compound & space group & system & theory & remark & result \\
\hline
Au4Ag3Al & P4/mmm & (110) surface, 10.5 Å film & DFT-r2SCAN & - & average nearest-neighbour interatomic distance 2.762 Å; slab thickness d between the centres of the outermost atoms 9.052 Å; smallest interatomic separation 2.618 Å \\
HfPd₂Cu & - & (100) slab, t_film ≈ 8 Å, surface ∥ parent {110}_tet & DFT-PBEsol & - & a-axis length 3.932 Å; lattice parameter b 7.753 Å; average nearest-neighbour interatomic distance 2.711 Å; thickness d from the bottommost to the topmost atom 5.901 Å \\
MgIr2In & Fm-3m & - & MACE-MPA-0 (machine-learned potential) & - & formation energy from the elements -0.23 eV/atom \\
CsRb₃K₂Bi₂ & P3m1 & neutral Cs-on-K antisite defect (CsK) (next to 3 Bi, 3 Cs and 3 Rb), 32-atom supercell, referenced to the pure elements & DFT-r2SCAN & - & E_form 0.23 eV \\
TiN₃Cl₃ & P1̄ & neutral Cl monovacancy (VCl) (site 2 of 3), 28-atom simulation cell & r2SCAN+rVV10 & - & theoretical largest energy gap near the Fermi level 1.810 eV; theoretical energy gap between occupied and unoccupied states 0.596 eV \\
K₄RuN₆O₁₂ & R3̄ & neutral K monovacancy (VK) (site 2 of 2), 46-atom simulation cell & DFT-r2SCAN & - & net magnetic moment of the simulation cell (spin only) 1 μB \\
ScPd₂Ga & P6₃/mmc & - & r2SCAN+D3(BJ) & - & formation energy from the elements -0.88 eV/atom \\
B2 TiRu & - & - & HISS & - & DOS within ~0.4 eV of EF 0.134 states/eV per atom \\
FeSn₂ & Fmmm & Cd substitutional on Sn (CdSn) (site 2 of 2), substituted fraction x = 1/24 & AM05 & - & DOS within ~0.4 eV of EF 0.584 states/eV per atom; net magnetic moment of the simulation cell (spin only) 0.000 μB; largest on-site spin moment 1.687 μB \\
AgAuTe & C2/m & (0 0 1) slab, 22.2 Å slab & DFT-PBEsol & - & vacuum work function 4.88 eV \\
Pt7Cu4 & P-1 & (010) surface, 9.2 Å film & DFT-PBEsol & - & surface energy γ 2.16 J/m2 \\
CrIr₅ & P6̄2m & (101̄0) slab, 12.2 Å slab & DFT-r2SCAN & doubtful: the cells may be in different spin or electronic states, so their differences needn't come from the stated change & DOS within ~0.2 eV of EF 1.193 states/eV per atom \\
Zr₄N₃ & P1̄ & O substitutional on N (ON) (site 1 of 2), substituted fraction x = 1/12 & DFT-r2SCAN & - & ΔE_sub -1.47 eV \\
Co₃Pd₃Ni & R3m & (112̄0) slab, 6.5 Å slab & EAM (force field) & - & surface energy γ 1.87 J/m2 \\
stannite-type Cu₂ZnGeS₄ & - & Si substitutional on Cu (SiCu), substituted fraction x = 1/10 & r2SCAN+rVV10 & - & ΔE_sub 3.21 eV \\
Hf₆ZnSn₂ & P6̄2m & (101̄0) slab, 19.8 Å slab & DFT-HSE06 & - & theoretical bandgap 0.00 eV \\
MoCr₄Ir & F4̄3m & neutral Mo-on-Ir antisite defect (MoIr), 24-atom simulation cell & vdW-DF-C09 & - & DOS within ~0.4 eV of EF 1.081 states/eV per atom \\
Ca2Ni3GaSi4 & C222 & Ag substituting for Ni (4-fold site), 1 in 9 & rev-vdW-DF2 & - & DOS within ~0.4 eV of EF 0.367 states/eV per atom \\
Fr₂TlRhF₆ & Fm3̄m & Pb substitutional on Tl (PbTl), substituted fraction x = 1/4 & vdW-DF2 & - & net magnetic moment of the simulation cell (spin only) 0.999 μB; largest on-site spin moment 0.256 μB \\
TaCoNiSi₃ & R3m & (112̄0) slab, 3.9 Å slab & DFT-PBEsol & - & DOS within ~0.2 eV of EF 0.580 states/eV per atom \\
TiSTe & R-3m & - & PBEsol+DMFT & - & max. long-lived d moment (PM state) 0.097 μB; largest equal-time local magnetic moment of any d shell 1.508 μB; m*/m_band 1.151 \\
CaMgAg₅ & I4̄m2 & - & rVV10 & - & DOS within ~0.4 eV of EF 0.372 states/eV per atom \\
U₂AsN₂ & P3̄m1 & (112̄0) slab, 7.6 Å slab & DFT-PBEsol & - & vacuum work function 3.07 eV \\
MoCr & Fd3̄m & (1 1 1) slab, 13.8 Å slab & DFT (LDA) & - & vacuum work function 4.51 eV \\
TiPdNiGa & F4̄3m & (1 1 0) slab, 4.2 Å slab & MVS & - & DOS within ~0.2 eV of EF 0.992 states/eV per atom \\
FeSi2 & P4/mmm & (001) surface, 15.3 Å film & DFT-PBEsol & - & DOS within ~0.2 eV of EF 0.492 states/eV per atom \\
Cu₂TlAlSe₄ & I4̄ & Sn substitutional on Al (SnAl), substituted fraction x = 1/4 & DFT-PBEsol & - & theoretical energy gap between occupied and unoccupied states 0.000 eV \\
PtPd₂Cu₉ & P4/mmm & neutral Pd monovacancy (VPd), 48-atom supercell, referenced to the pure elements & r2SCAN+SOC & doubtful: it includes the strain energy of another functional's geometry & E_form 1.87 eV \\
NiTa₂O₆ & P4₂/mnm & Cd substitutional on Ni (CdNi), substituted fraction x = 1/4 & r2SCAN+rVV10 & - & net magnetic moment of the simulation cell (spin only) 6 μB; largest on-site spin moment 1.694 μB \\
FePt₂Zn & P4/mmm & - & mBEEF & - & DOS within ~0.2 eV of EF 0.402 states/eV per atom; Fermi-surface average of vF 6.448 10⁵ m/s; spin polarization ratio near the Fermi energy -39.13 %; largest on-site spin moment 3.286 μB \\
Nb₉TeSe₅ & Fmm2 & - & rev-vdW-DF2 & - & V/N 20.0 A^3/atom \\
MnFeB₃ & Cmcm & (0 0 1) slab, 7.4 Å slab & DFT-r2SCAN & - & magnetic moment per atom 0.84 μB per atom \\